Simulation summary

single Mo-for-Al substitution 4.9 Å under the mixed Al–Sc termination of Al₃Sc(111) by r²SCAN+rVV10 on rescaled rev-vdW-DF2 geometries (remark: the same calculation in rev-vdW-DF2 missed its lab check on pure metals) -> substitutional energy of Mo at the Al site (μ_Mo and μ_Al from the pure solids) 1.10 eV
single Al-for-Ni substitution 1.7 Å under the mixed Ni–Si termination of NiSi(111), axes b < a < c by r²SCAN+rVV10 on rescaled rev-vdW-DF2 geometries (remark: the same calculation in rev-vdW-DF2 missed its lab check on pure metals; metastable, as a structure with a displaced host atom lies lower) -> Al_Ni defect formation energy (μ_Al from solid Al, μ_Ni from ferromagnetic bulk Ni) 1.59 eV, E_seg (vs. equivalent site 4.0 Å deep, negative when this site is preferred) -0.44 eV
O_Ti defect 0.8 Å beneath the Si/Ti-terminated (210) surface of TiSi, axes b < c < a, O relaxes off the site by rev-vdW-DF2 (remark: this method missed its lab check on pure metals; metastable, as the impurity lies over 1 eV lower away from the site) -> substitutional formation energy E_f (μ_O from gaseous H₂O minus H₂, μ_Ti from bulk solid Ti) 2.19 eV, E_seg (vs. equivalent site 5.1 Å deep, negative when this site is preferred) -0.97 eV
single Ti_Ru defect on a site 0.8 Å under the stepped (101̄5) surface of Ru by rev-vdW-DF2 (remark: this method missed its lab check on pure metals) -> substitutional energy of Ti at the Ru site (μ_Ti and μ_Ru from the pure solids) -1.65 eV, E_seg (vs. equivalent site 3.9 Å deep, negative when this site is preferred) -0.43 eV
I_Mo defect 4.1 Å beneath the Si-terminated (110) surface of Mo₃Si by r²SCAN+rVV10 on rescaled rev-vdW-DF2 geometries (remark: the same calculation in rev-vdW-DF2 missed its lab check on pure metals) -> substitution energy of I for Mo (I referenced to gas-phase HI minus ½ H₂, Mo to solid Mo) 5.61 eV
B occupying a single Ru vacancy in CsCl-type RuSi, 0.2 Å below the mixed Ru–Si termination of the (110) surface, B relaxes off the site by RPBE on rescaled rev-vdW-DF2 geometries (remark: the same calculation in rev-vdW-DF2 missed its lab check on pure metals) -> substitution energy of B for Ru (B referenced to gas-phase BH₃ minus 3/2 H₂, Ru to solid Ru) 1.46 eV, E_seg (vs. equivalent site 4.2 Å deep, negative when this site is preferred) -1.44 eV
Ni in place of one Mo atom 4.4 Å below the Mo(110) surface by r²SCAN+rVV10 on rescaled rev-vdW-DF2 geometries (remark: the same calculation in rev-vdW-DF2 missed its lab check on pure metals) -> substitution energy E_sub (Ni from FM bulk Ni, Mo to bulk Mo) 1.01 eV
single substitutional I impurity in the surface plane of Ir(111), I relaxes off the site by RPBE on rescaled rev-vdW-DF2 geometries (remark: the same calculation in rev-vdW-DF2 missed its lab check on pure metals; metastable, as the impurity lies lower away from the site) -> substitution energy of I for Ir (I referenced to gas-phase HI minus ½ H₂, Ir to solid Ir) 0.14 eV, E_seg (vs. equivalent site 4.4 Å deep, negative when this site is preferred) -4.78 eV
Zn in place of one Si atom 2.7 Å below the Si-terminated IrSi(011) surface, axes b < a < c by rev-vdW-DF2 (remark: this method missed its lab check on pure metals) -> substitutional energy of Zn at the Si site (μ_Zn and μ_Si from the pure solids) 1.64 eV, E_seg (vs. equivalent site 4.5 Å deep, negative when this site is preferred) -0.02 eV
single Ti-for-Al substitution 2.1 Å under the mixed Al–Ni termination of NiAl(110) by rev-vdW-DF2 (remark: this method missed its lab check on pure metals) -> substitutional energy of Ti at the Al site (μ_Ti and μ_Al from the pure solids) 0.19 eV, E_seg (vs. equivalent site 4.2 Å deep, negative when this site is preferred) -0.22 eV
indium substituted for one silicon atom 1.4 Å beneath the silicon-terminated (011) surface of RhSi with the MnP-type structure, axes b < a < c, In relaxes off the site by BEEF-vdW on rescaled rev-vdW-DF2 geometries (remark: the same calculation in rev-vdW-DF2 missed its lab check on pure metals) -> substitution energy of In for Si (In referenced to gas-phase InH₃ minus 3/2 H₂, Si to solid Si) -0.50 eV, E_seg (vs. equivalent site 4.2 Å deep, negative when this site is preferred) -0.59 eV
B in place of one Si atom 5.4 Å below the Si-terminated C49-TiSi2(021) surface, axes a < c < b by r²SCAN+rVV10 on rescaled rev-vdW-DF2 geometries (remark: the same calculation in rev-vdW-DF2 missed its lab check on pure metals; the real surface would probably be partly covered by its own adatoms) -> substitution energy of B for Si (B referenced to gas-phase BH₃ minus 3/2 H₂, Si to solid Si) -0.56 eV
single magnesium atom substituted into the niobium lattice 4.6 Å beneath the (110) face by RPBE on rescaled rev-vdW-DF2 geometries (remark: the same calculation in rev-vdW-DF2 missed its lab check on pure metals) -> substitutional energy of Mg at the Nb site (μ_Mg and μ_Nb from the pure solids) 0.78 eV
Ru on Ta's site in amorphous Ni50Ta50, mean over sites by RPBE on r²SCAN geometries (remark: not checked against measurements; a learned potential made the glass; only 2 sites gave a value) -> ΔE_sub, reference: bulk Ru, bulk Ta -0.51 eV
Ni_Rh substitutional defect in the outermost plane of the stepped Rh(211) facet by BEEF-vdW on rescaled rev-vdW-DF2 geometries (remark: the same calculation in rev-vdW-DF2 missed its lab check on pure metals) -> substitution energy E_sub (Ni from FM bulk Ni, Rh to bulk Rh) -0.09 eV, E_seg (vs. equivalent site 4.5 Å deep, negative when this site is preferred) -0.30 eV
Ti_Si in NiSi₂(111) (Si termination, depth 4.6 Å) by BEEF-vdW on rescaled rev-vdW-DF2 geometries (remark: the same calculation in rev-vdW-DF2 missed its lab check on pure metals) -> substitutional energy of Ti at the Si site (μ_Ti and μ_Si from the pure solids) -0.51 eV
Ga in place of one Ru atom 1.3 Å below the Al-terminated RuAl(100) surface by RPBE on rescaled rev-vdW-DF2 geometries (remark: the same calculation in rev-vdW-DF2 missed its lab check on pure metals) -> substitution energy of Ga for Ru (Ga referenced to gas-phase GaH₃ minus 3/2 H₂, Ru to solid Ru) 0.27 eV, E_seg (vs. equivalent site 4.3 Å deep, negative when this site is preferred) 0.96 eV
Br_Si defect in the topmost plane of the Si-terminated (011) surface of PtSi, axes b < a < c, Br relaxes off the site by rev-vdW-DF2 (remark: this method missed its lab check on pure metals; metastable, as the impurity lies lower away from the site) -> substitution energy of Br for Si (Br referenced to gas-phase HBr minus ½ H₂, Si to solid Si) -0.45 eV, E_seg (vs. equivalent site 5.1 Å deep, negative when this site is preferred) -3.59 eV
As in place of one Si atom 2.3 Å below the Mo/Si-terminated tetragonal MoSi2(110) surface by r²SCAN+rVV10 on rescaled rev-vdW-DF2 geometries (remark: the same calculation in rev-vdW-DF2 missed its lab check on pure metals) -> substitution energy of As for Si (As referenced to gas-phase AsH₃ minus 3/2 H₂, Si to solid Si) 0.16 eV, E_seg (vs. equivalent site 4.5 Å deep, negative when this site is preferred) -0.04 eV
δ-Ni₂Si(100) slab in which one Ni atom 3.8 Å below the Ni-terminated surface is replaced by O, axes b < a < c, O relaxes off the site by BEEF-vdW on rescaled rev-vdW-DF2 geometries (remark: the same calculation in rev-vdW-DF2 missed its lab check on pure metals; the clean slab may be magnetic) -> ΔE_subst with H₂O(g) → O + H₂(g) as the O source and ferromagnetic Ni(s) as the Ni sink 2.59 eV
single arsenic atom substituted into the copper lattice 3.7 Å beneath the (110) face by r²SCAN+rVV10 on rescaled rev-vdW-DF2 geometries (remark: the same calculation in rev-vdW-DF2 missed its lab check on pure metals) -> substitution energy of As for Cu (As referenced to gas-phase AsH₃ minus 3/2 H₂, Cu to solid Cu) -0.32 eV
one bromine atom replacing aluminum in the outermost plane of the aluminum-terminated (110) face of gamma-TiAl, indices of the four-atom cell by r²SCAN+rVV10 on rescaled rev-vdW-DF2 geometries (remark: the same calculation in rev-vdW-DF2 missed its lab check on pure metals; the slab may have a lower magnetic state) -> substitution energy of Br for Al (Br referenced to gas-phase HBr minus ½ H₂, Al to solid Al) -0.33 eV, E_seg (vs. equivalent site 5.5 Å deep, negative when this site is preferred) -3.13 eV
single tantalum atom substituted into the tungsten lattice 2.2 Å beneath the (110) face by BEEF-vdW on rescaled rev-vdW-DF2 geometries (remark: the same calculation in rev-vdW-DF2 missed its lab check on pure metals) -> substitutional energy of Ta at the W site (μ_Ta and μ_W from the pure solids) -0.46 eV, E_seg (vs. equivalent site 4.4 Å deep, negative when this site is preferred) 0.02 eV
Ta-site Ag in amorphous Ta₇₅Si₂₅, mean over sites by PBEsol on r²SCAN geometries (remark: not checked against measurements; a learned potential made the glass) -> ΔE_sub, reference: bulk Ag, bulk Ta 1.06 eV